Simulation summary

Compound & Symmetry & Theory & Result \\
\hline
Na$_2$VPN$_4$ & I$\bar{4}$ & r2SCAN meta-GGA & calculated band gap 2.2 eV \\
BaIr2Al2 & P4/nmm & DFT (PBE) & volume 20 Å³ per atom \\